TiRu3Ga2 (space group P4/mmm) by DFT-r2SCAN => ε′(633 nm) 13, imaginary dielectric function ε2(633 nm) 13
lanthanum ruthenium iridium antimonide (La2RuIr3Sb4) (space group P-4m2) by DFT-r2SCAN => bulk modulus B0 141 GPa
RaSr2O3 (space group P-3m1) by r2SCAN shifted to the HSE06 gap => RI (long-wavelength limit) 1.89, electronic contribution to the dielectric constant 3.56, RI at 589 nm 1.93, Δn(λ → ∞) 0.002, birefringence (λ = 589 nm) 0.001, constringence 31
LiSb3O4I2 (space group Amm2) by r2SCAN shifted to the HSE06 gap => RI (long-wavelength limit) 2.57, electronic contribution to the dielectric constant 6.61, RI at 589 nm 2.80, Δn(λ → ∞) 0.160, birefringence (λ = 589 nm) 0.214, direct absorption onset at α = 1 μm⁻¹ 2.76 eV
Pt-Au-Zn compound Pt2AuZn (space group R-3m) by DFT-r2SCAN => bulk modulus B0 195 GPa
Mg-Ni-Pd compound Mg3NiPd12 (space group P4/mmm) by DFT-r2SCAN => density of states at the Fermi level 0.99 per eV per atom
cesium thallium vanadium fluoride (Cs2TlV3F12) (space group P-1) by DFT-HSE06 => calculated min. direct gap 3.28 eV, calculated Eg (with SOC) 3.24 eV
Ba3Rh2Al3 (space group Pnma) by DFT-r2SCAN => number of electrons in occupied 5p states per Ba atom 5.9, occupied Ba 5p band center relative to the Fermi level -13.92 eV, number of electrons in occupied 4d states per Rh atom 8.7, occupied Rh 4d band center relative to the Fermi level -2.33 eV, number of electrons in occupied 3p states per Al atom 2.4, occupied Al 3p band center relative to the Fermi level -2.01 eV
TaIrSe4 (space group Cm) by r2SCAN+rVV10 => modulus of rigidity (G) 18.6 GPa, Young's modulus 49.2 GPa, lateral contraction ratio ν 0.32, mass per unit volume 8.66 g/cc, hydrostatic bulk modulus 34.7 GPa, universal anisotropy index (5G_V/GR + KV/KR − 6) 44
CaRuIrC2 (space group I-4m2) by DFT-r2SCAN => E_f 0.1 eV atom⁻¹
ytterbium gold silicide (YbAu2Si2) (space group I4/mmm) by DFT-r2SCAN => avg. Im ε_inter for λ from 800 to 2500 nm 34
copper cobalt sulfide (Cu3CoS4) (space group I-42m) by DFT-r2SCAN => zz component of the Co electric-field-gradient tensor in its principal axis system -1.53 ×10²¹ V/m², asymmetry parameter η of the Co EFG tensor 0.00, absolute value of the nuclear quadrupole coupling constant of cobalt 15.5 MHz, Co NQR frequency ν_NQR (highest line) 3.32 MHz, zz component of the S electric-field-gradient tensor in its principal axis system -0.57 ×10²¹ V/m², asymmetry parameter η of the S EFG tensor 0.77
Zr-Rh-Zn compound Zr2Rh4Zn3 (space group C2/m) by DFT-r2SCAN => zz component of the Zr electric-field-gradient tensor in its principal axis system 3.57 ×10²¹ V/m², asymmetry parameter η of the Zr EFG tensor 0.27, absolute value of the nuclear quadrupole coupling constant of zirconium 15.2 MHz, Zr NQR frequency ν_NQR (highest line) 4.49 MHz
Mn12O7F17 (space group P1) by r2SCAN+U => ρ × λ (worst axis) 538 ×10⁻¹⁶ Ω m², spin polarisation of the current 100 %
TiHfSbP (space group P-6m2) by DFT-r2SCAN => Ti–P nearest-neighbor distance 2.47 Å, Hf–P nearest-neighbor distance 2.56 Å, Ti–Sb nearest-neighbor distance 2.83 Å, Hf–Sb nearest-neighbor distance 2.91 Å
sodium copper titanium sulfide (Na3CuTi3S8) (space group R-3m) by DFT-r2SCAN => free-carrier plasma frequency 1.78 eV, Fermi-surface rms average of vF 2.44 ×10⁵ m/s, resistivity–mean free path product (ρλ) 39.7 ×10⁻¹⁶ Ω m², lowest plasma frequency ωp 0.51 eV, largest principal plasma frequency 2.16 eV, ρλ product along the best axis 27.4 ×10⁻¹⁶ Ω m²